Computed values

Within HSE06-D3(BJ)//r²SCAN+rVV10, the reaction Ga* + 3 F* + HI(g) → Ga vacancy + GaF2I(g) + HF(g) at a top Ga atom (originally bonded to 3 F and 2 O) on fluorinated β-Ga₂O₃(010) with 11.6×10¹⁴ F/cm² (surface unit cell of 1.37 nm²) (remark: r2SCAN+rVV10 missed its lab check on which materials etch; the surface is metastable, as it has a lower form) is found to have an overall reaction energy per atom removed of 3.63 eV.
cyclo[CCCHCHCH] adsorbed on Ni/Si-terminated NiSi(111) precovered with 13.0 Si per nm² (1.16 nm² cell) was studied in RPBE//rev-vdW-DF2 (remark: the same calculation in rev-vdW-DF2 missed its lab check on clean surfaces; an adsorbed state may be short-lived), where its change in adsorption energy relative to the clean surface (positive = weaker binding) equals 0.25 eV.